substitutional C on an Si site at the coincidence interface between Pnma NiSi(010) and Ta-terminated WC-type TaN(0001), areal solute density 1/1.42 nm⁻², commensurate 5:19 surface cells, θ = 7.4°, ε(TaN) = 3.5%, -3% | DFT-PBEsol (remark: the same calculation in r2SCAN missed its lab check; an idealized interface, with no sites tried inside the TaN; the conductor would break within itself first) | Rice-Wang change in cleavage work per impurity atom (negative when embrittling), impurity left on the NiSi side of the cleaved interface 0.23 eV
bare (111)-oriented palladium surface, ordered monolayer of the thiol C10H5F17S (R-SH → RS* + ½ H2, R = 1H,1H,2H,2H-perfluorodecyl), molecules packed at 3.81 per nm², 1 to a cell | optB88-vdW on rev-vdW-DF2 geometries (remark: not checked against measurements; r2SCAN+rVV10's magnetism here may be an artefact) | energy of reaction per attached molecule starting from the unfunctionalised substrate and the gas (negative if downhill) -2.57 eV
gas-phase silylation Rh(hfac)(CO)2 + SiH2Cl2 → Rh(SiHCl2)(CO)2 + Hhfac, Hhfac: hexafluoroacetylacetone (enol), hfac: hexafluoroacetylacetonate | transition-state theory with Eckart tunneling on r²SCAN-D4//ωB97X-D3(BJ) (remark: not checked against measurements) | log₁₀ of the rate coefficient in cm³ molecule⁻¹ s⁻¹ at 100 °C in the high-pressure limit -26.5 | log₁₀ of the rate coefficient in cm³ molecule⁻¹ s⁻¹ at 200 °C in the high-pressure limit -24.0 | log₁₀ of the rate coefficient in cm³ molecule⁻¹ s⁻¹ at 300 °C in the high-pressure limit -22.4 | log₁₀ of the rate coefficient in cm³ molecule⁻¹ s⁻¹ at 400 °C in the high-pressure limit -21.2
amorphous In-Ga-Zn oxide (In:Ga:Zn = 1:1:4), O atom (of a hydroxyl; neighbours Zn at 1.99 Å (which has 4 O), In at 2.17 Å (6 O), Ga at 2.27 Å (5 O); H at 0.982 Å; 0.98 Å from the defect) at interstitial H (charge +1; as a hydroxyl; nearest metals Zn at 2.3 Å, Ga at 2.6 Å, Ga at 2.7 Å, In at 2.9 Å and Zn at 2.9 Å), 1 eV broadening, energy scale calibrated to ZnO's measured peak | r²SCAN with a full core hole (remark: not checked against measurements; a learned potential made the glass) | cross section at the 1st of 3 maxima in the O K-edge NEXAFS spectrum 1.11 Mb | O K-edge XAS intensity at the top of peak 2 of 3 (as a cross section) 1.39 Mb | O K-edge absorption cross section at the 3rd of 3 peaks 0.50 Mb
cubic yttrium oxide [#206], N-for-O substitution complexed with the H interstitial, charge -1, spin 1/2, about C1 symmetry, nucleus: Y with 5 O at 2.24 to 2.39 Å, 1 N at 2.43 Å and 1 H at 2.53 Å, with the most spin | DFT-HSE06 (remark: hardly checked against measurements for such a metal; this charge is never the stable one; the orbital term is left out, and may be large; the isotropic part lacks core polarization) | ⁸⁹Y isotropic hyperfine coupling constant -29.9 MHz | A_dip(⁸⁹Y) (A∥ = A_iso + 2A_dip) -3.67 MHz
amorphous In-Ga-Zn oxide (In:Ga:Zn = 1:3:6), random O atom, defect-free | r²SCAN with a full core hole (remark: such values missed their lab check; a learned potential made the glass) | 7-site mean of the normalised first moment M1/M0 of the O K-edge XAS for absorbers bonded to 1 In, 1 Ga and 2 Zn (528–548 eV integration window, 1 eV broadening, calibrated against the measured ZnO peak) 538.56 eV | centroid of the O K-edge X-ray absorption spectrum from 528 to 548 eV, broadened by 1 eV, aligned to the experimental peak of ZnO and averaged over the 3 O sites coordinated by 1 In and 2 Zn 538.30 eV | centroid of the O K-edge X-ray absorption spectrum from 528 to 548 eV, broadened by 1 eV, aligned to the experimental peak of ZnO and averaged over the 6 O sites coordinated by 1 In and 3 Zn 538.65 eV | spectral center of mass of the oxygen K-edge XAS within 528–548 eV, after 1 eV broadening and alignment to the measured ZnO peak, mean over the 3 oxygen sites 4-fold coordinated by zinc 538.61 eV
Zn_i in amorphous La2Si2O7, charge 0 e, most stable site in each amorphous cell, cell-averaged | HSE06 on r²SCAN geometries (remark: not checked against measurements; a learned potential made the glass) | solution energy referenced to the isolated Zn atom 0.65 eV
non-crystalline In-Ga oxide of metal composition In:Ga = 1:1, O atom (bonded to 1 In and 2 Ga; 3.07 Å from the defect) (the higher in coupling of 2 such) at interstitial H (charge -1; as H on metal; nearest metals Ga at 1.5 Å, In at 2.3 Å, Ga at 3.2 Å, In at 3.3 Å and Ga at 3.3 Å) | HSE06 on r²SCAN geometries (remark: such values missed their lab check; a learned potential made the glass; usually not the lowest form at this charge) | ¹⁷O quadrupole coupling C_Q (eQV_zz/h) 5.33 MHz
substitutional Ti impurity at a lattice site 0.3 Å beneath the (10-11) surface of Ru | rev-vdW-DF2 (remark: this method missed its lab check on pure metals) | substitution energy E_sub (Ti on the Ru site, elemental solid reference states) -1.31 eV | energy of the impurity at this site relative to the same kind of site 4.4 Å deep (negative means more stable here) -0.21 eV
Ti5Si3 [P63/mcm], Cr on Ti's site, the lowest of the inequivalent sites, rich limits set by the pure elements or spontaneous vacancies, ignoring other compounds | PBEsol on r²SCAN geometries (remark: not checked against measurements) | heat of solution of bulk chromium at the Ti-rich limit 0.44 eV | heat of solution of bulk chromium at the Si-rich limit -0.90 eV
the reaction SiC* → C* + Si* on Al/Co-terminated CoAl(110) | optB88-vdW//rev-vdW-DF2 (remark: not checked against measurements) | reaction energy E_rxn, non-interacting separate adsorbates -0.73 eV
N2H4* + Br* → NH2NH* + HBr* on Mo(321) (6.3 Br/nm² precoverage), supercell area of 1.11 nm² | rev-vdW-DF2 (remark: the layer rearranges into a higher form than its reference, and a lower one may exist) | nitrogen-hydrogen distance in the activated complex (bond being broken) 1.65 Å | forming H-Br bond distance at the TS 1.56 Å | TS imaginary mode frequency with a frozen slab (absolute value) 348 cm-1 | net Bader charge of the adsorbate at the transition state -0.48 e | ZPVE correction to the forward barrier height -0.21 eV
interstitial H in amorphous In-Ga-Sn oxide (In:Ga:Sn = 4:1:1), mean over samples | HISS + transition-state theory with r²SCAN prefactors (remark: a learned potential made the glass; the activation energy is too high, to judge by measurements on In-Ga-Zn oxides) | log₁₀(D / cm² s⁻¹) in charge state +1 at 100 °C -20.7 | log₁₀(D / cm² s⁻¹) in charge state +1 at 200 °C -16.6 | log₁₀(D / cm² s⁻¹) in charge state +1 at 300 °C -14.0 | log₁₀(D / cm² s⁻¹) in charge state +1 at 400 °C -12.1
bixbyite In2O3 [Ia-3], Zn on In's site next to interstitial F, charge -1, spin 1/2, on the In site with 6 O at a mean 2.18 Å, about C1 symmetry, nucleus: In with 6 O at 2.13 to 2.27 Å, 2.27 Å from the atom with the most spin | DFT-HSE06 | e²Qq/h of ¹¹⁵In 94.2 MHz | EFG asymmetry parameter η 0.48 | N↑ − N↓ in the atom's Voronoi cell -0.004 electrons | integrated s spin density inside the atomic PAW sphere -0.003 electrons | site-projected net spin of p character (PAW sphere) -0.004 electrons
Ge(111) with one H on every top Ge atom after H→Br exchange of 4.8 per nm², 1.25 nm² supercell | r²SCAN+rVV10 | avg. Bader partial charge, added Br on 1 Ge -0.44 e | average Br–Ge bond length of added Br bonded to 1 Ge 2.324 Å
single boron atom on the (211) face of tungsten | transition-state theory on RPBE with PBEsol's prefactor (remark: the same calculation in r2SCAN+rVV10 missed its lab check on barriers; the saddle lies beneath the surface; the prefactor is assumed, and may be tenfold off) | site-to-site jump frequency per path along the second-easiest direction at 25 °C 2.9e-12 s⁻¹ | site-to-site jump frequency per path along the second-easiest direction at 100 °C 2.6e-07 s⁻¹ | site-to-site jump frequency per path along the second-easiest direction at 250 °C 0.11 s⁻¹ | site-to-site jump frequency per path along the second-easiest direction at 400 °C 160 s⁻¹
ZnSe (zinc selenide) [#216], (111)[11-2] shear loading, all other σij = 0 | DFT-r2SCAN | strain normal to the shear plane at 21% shear strain -0.3 % | strain normal to the shear plane at 24.5% shear strain -0.6 % | strain normal to the shear plane at 28% shear strain -1.0 % | strain normal to the shear plane at 31.5% shear strain -1.2 % | strain normal to the shear plane at 35% shear strain -1.6 % | strain normal to the shear plane at 38.5% shear strain -2.0 %
monoclinic hafnium oxide, In-for-Hf substitution complexed with a Si-for-Hf substitution, most stable geometry for each charge state | DFT-HSE06 (remark: not checked against measurements) | ΔEf (q = -1, EF = E_VBM) at a hydrostatic volume change ΔV/V0 = -1.5% 69 meV | ΔEf (q = -1, EF = E_VBM) at a hydrostatic volume change ΔV/V0 = +1.5% -58 meV | E_form(ε_biax = -2%) − E_form(ε_biax = 0), (001) plane, q = -1, EF = EV -87 meV | E_form(ε_biax = +2%) − E_form(ε_biax = 0), (001) plane, q = -1, EF = EV -65 meV | ΔEf (q = -1, EF = E_VBM) at -1% strain under uniaxial stress along [100] 96 meV | ΔEf (q = -1, EF = E_VBM) at +1% strain under uniaxial stress along [100] -104 meV
cleavage of the Zr-O bond in Zr(OSiH3)2(OH)-OSiH3 (a model cluster for Zr silicate) by aqueous HF, with 3 extra explicit water molecules and 1 M etchant, route where the new group first attaches to the metal | r²SCAN-D4/SMD//B3LYP-D4 (remark: this method missed its lab check; the change with temperature is unreliable; the metal has fewer neighbors than in many solids, so may react far more easily than its film; the metal may hold too few waters; ωB97M-V's barriers on metals are below measured ones; forms with a further bridge, which can be much lower, were left out) | log₁₀(k_TST/s⁻¹) per bond (80 °C, [etchant] = 1 M) 5.1
alpha-cristobalite SiO2 (101) surface carrying 4.9 × 10¹⁴ single silanols/cm², band of the antisymmetric C-H stretch of CH3 bonded to two Al (the higher in wavenumber of 2 such; one mode per cell) at the reacting site after the step O-SiMe3* + Al2Me6 → O-Al2Me5* + SiMe4 (earlier: SiMe3(NMe2) binds at O-H and loses NMe2 as HNMe2), 1.6 nm² surface cell | DFT-PBEsol (remark: the product may have lower forms) | ⟨d⟩ of the stretching bonds 1.103 Å
aqueous reaction in which HF breaks the Ge-Ge bond of the Ge model cluster Ge(GeH3)(OH)2-GeH3, no further explicit waters, etchant at 1 mol/L, an alternative to the lowest path found, dissociative path | LC-ωPBE-D3(BJ)/SMD//B3LYP-D4 (remark: this method missed its lab check; ωB97M-V's barriers for Ge and SiGe are far above those from measured etch rates) | activation free energy at 25 °C (largest rise from the reactants or any earlier minimum) 194.6 kJ/mol
BN (boron nitride) [#186], wurtzite, (0001)[1-100] shear, all other stress components relaxed | DFT-r2SCAN (remark: past the first instability in r2SCAN) | lowest Christoffel eigenvalue ρv² over all propagation directions at 28% shear strain -15.8 GPa
the reaction Co(iPr-amd)2* → Co(CH3CH(CH3)NC(CH2)NCH(CH3)CH3)(iPr-amd)* + H* on Si-terminated CoSi2(111) precovered with 4.0 I per nm², 1.49 nm² cell, iPr-amd: N,N'-diisopropylacetamidinate | rev-vdW-DF2 (remark: this method missed its lab check on clean surfaces' barriers; any barrier to entering the layer is left out) | apparent activation barrier, referenced to the gas-phase reactant 0.09 eV
a-TiSi2O6, reaction Ti-O + NH3 → Ti-NH2 + H-O of one molecule with one Ti-O bond, single typical site: bond length 1.93 Å, Ti under attack with 5 O neighbors, departing O with 3 Ti neighbors and angles to the bond of 92° and 128° | transition-state theory on r²SCAN+rVV10 (remark: not checked against measurements; a learned potential made the glass; other bonds change too; includes the molecule's move from another atom, where it may react more easily; no tunnelling or back reaction) | log₁₀ A (pre-exponential factor A in s⁻¹, with zero-point correction, 25 °C) 13.9 | log₁₀ A (pre-exponential factor A in s⁻¹, with zero-point correction, 400 °C) 13.2 | log₁₀ A (pre-exponential factor A in s⁻¹, with zero-point correction, 900 °C) 13.0